DFT results

formula  symmetry  method  electronic permittivity by r2SCAN
KSn2Se4  Cm  DFT (r2SCAN)  5.72
monoclinic Ag₂HgSiTe₃S  #8  DFT (r2SCAN)  9.74
tetragonal Ag₂AlBSe₄  #82  DFT (r2SCAN)  7.02
PbB2Se4  P21/c  DFT (r2SCAN)  7.61
Y3InO6  R-3  DFT (r2SCAN)  3.80
cubic BaSrInNbO₆  #216  DFT (r2SCAN)  4.39
monoclinic Mg(ClO₄)₂·2H₂O  #12  DFT (r2SCAN)  2.25
α-KHF₂  #140  DFT (r2SCAN)  1.90